First-principles data

crystal	symmetry	case	functional	remark	result	expt.
ordered In<sub>0.5</sub>Al<sub>0.5</sub>S	#12	(110) surface, film thickness 10.1 Å	r2SCAN	doubtful: it includes the strain energy of another functional's geometry	surface energy 0.65 J/m2	-
Zr<sub>4</sub>ZnGaC<sub>2</sub>	#187	(11-20) surface, film thickness 8.2 Å	EV93	-	work function 2.57 eV	-
TaMn<sub>2</sub>B<sub>4</sub>	#71	(010) surface, film thickness 4.7 Å	r2SCAN	doubtful: it includes the strain energy of another functional's geometry	surface energy 3.46 J/m2	-
MnO2	Fd-3m	(001) surface, 8.0 Å film	N12-SX	not the ground state	net moment 1.00 μB/atom	-
HfPt<sub>3</sub>Pd<sub>4</sub>	#71	(010) surface, film thickness 9.9 Å	TM	-	work function 4.91 eV	-
anticotunnite Li<sub>2</sub>O	-	phosphorus substitutional on oxygen (P<sub>O</sub>), 12.5% P substitution	v2-sregTM	-	calculated widest gap near the Fermi level 1.793 eV; calculated gap between filled and empty levels 0.000 eV	undoped Li2O (Fm-3m): band gap 8.0 eV (single crystal)
ordered Al<sub>0.75</sub>In<sub>0.25</sub>N	#38	-	PET-MAD-S 1.6 (machine-learned potential)	-	volume 12.1 Å³/atom	-
T′-La<sub>2</sub>CuO<sub>4</sub>	-	magnesium substitutional on copper (Mg<sub>Cu</sub>), on 1 of 5 sublattice sites	optPBE-vdW	-	density of states within about 0.4 eV of the Fermi level 0.096 states/eV per atom	-
GdPd<sub>2</sub>Si<sub>2</sub>	#69	-	r2SCAN	-	net moment 1.43 μB/atom	-
Ca<sub>4</sub>Al<sub>5</sub>NiO<sub>13</sub>	#1	long dopant–dopant distance	HSE06	-	shortest distance between the two Ni atoms 5.418 Å	-
WTi<sub>3</sub>Mo<sub>2</sub>C<sub>6</sub>	#12	-	HSE06	-	calculated band gap 0.00 eV	-
AuCu<sub>5</sub>Sn<sub>6</sub>	#162	(11-20) surface, film thickness 3.6 Å	HSE06	doubtful: it includes the strain energy of another functional's geometry	surface energy 0.64 J/m2	-
LaPdGaN	#129	neutral palladium monovacancy (V<sub>Pd</sub>), 32-atom cell, μ<sub>i</sub> = μ<sub>i</sub>(pure element)	r2SCAN	-	defect formation energy 2.07 eV	-
BaPt<sub>2</sub>Zn<sub>2</sub>	#139	(100) surface, film thickness 8.6 Å	r2SCAN+SOC	-	surface energy 0.98 J/m2	-
TlAuI<sub>6</sub>	#12	(100) surface, film thickness 7.2 Å	LDA	-	work function 5.97 eV	-
CaPd<sub>2</sub>Sn	#194	(10-10) surface, film thickness 7.9 Å	HSE06	-	work function 3.42 eV	-
Y<sub>3</sub>GeC	#63	-	r2SCAN	-	volume 22.3 Å³/atom	-
Pb<sub>2</sub>CdSe<sub>2</sub>Te	#71	(010) surface, film thickness 12.1 Å	optB86b-vdW	-	electron affinity 4.26 eV	-
HfNbCoSi<sub>2</sub>	#12	(010) surface, film thickness 3.8 Å	PBEsol	-	density of states within about 0.2 eV of the Fermi level 0.969 states/eV per atom	-
Cs<sub>2</sub>KI<sub>3</sub>	#164	(11-20) surface, film thickness 10.5 Å	rVV10	-	ionization energy 5.29 eV	-
WMoSe3Te	P-3m1	In substituting for W, 16.7% In	r2SCAN+D3(BJ)	-	lattice constant a 3.393 Å; lattice constant c 26.69 Å; mean distance from the doped site to its 6 nearest neighbours 2.823 Å; change in volume per atom 2.286 %	-
Pd<sub>2</sub>AuZn	#123	-	SevenNet-l3i5 (machine-learned potential)	-	volume 15.7 Å³/atom	-
CoPt3	Pm-3m	Be substituting for Co, 1 in 8	AM05	doubtful	net spin moment of the cell 19.56 μB	-
CaGeO<sub>3</sub> perovskite	#62	(001) surface, film thickness 5.3 Å	SCAN+rVV10	-	electron affinity 2.41 eV	-
ordered Ta<sub>0.875</sub>Nb<sub>0.125</sub>	#139	(100) surface, film thickness 4.6 Å	HSE06	-	calculated band gap 0.00 eV	-
RbKSe5	Cm	(010) surface, 8.4 Å film	HISS	-	calculated smallest direct gap 2.037 eV	-
Rb<sub>4</sub>Au<sub>2</sub>O	#12	(010) surface, film thickness 10.8 Å	PBEsol	-	surface energy 0.22 J/m2	-
Fe<sub>2</sub>CoGaC	#10	-	HSE06	-	density of states within about 0.4 eV of the Fermi level 0.260 states/eV per atom; spin polarisation near the Fermi level 13.79 %; largest spin moment on one atom 2.847 μB	-
rock-salt TiC	#225	cadmium substitutional on titanium (Cd<sub>Ti</sub>), on 1 of 16 sublattice sites	HSE06	-	substitution energy 8.32 eV	-
Ca<sub>2</sub>Mg<sub>3</sub>Ir	#194	sodium substitutional on calcium (Na<sub>Ca</sub>), on 1 of 12 sublattice sites	HSE06	-	substitution energy 0.58 eV	-
Sr3Y2Pt4	C2/m	-	r2SCAN	-	energy of formation -0.91 eV/atom	-
In<sub>6</sub>GaTe<sub>4</sub>Se<sub>3</sub>	#8	neutral selenium antisite on the tellurium site (Se<sub>Te</sub>) (site 2 of 4), 42-atom cell, μ<sub>i</sub> = μ<sub>i</sub>(pure element)	HSE06	doubtful: it includes the strain energy of another functional's geometry	defect formation energy -0.23 eV	-